Simulation summary

Compound	Case	Method	Remark	Subl. enthalpy (298 K) [kJ mol⁻¹]
the sublimation Ga2(C3H7S)6(s) → Ga2(C3H7S)6(g) (C3H7S has SMILES CC(C)[S-])	molecular crystal, space group P-1, 1 formula unit per primitive cell, hypothetical packing copied from the Al analogue, an ordered model of a disordered crystal	r2SCAN+rVV10//rev-vdW-DF2	the same calculation in rev-vdW-DF2 missed its lab check on differences between like compounds	159.5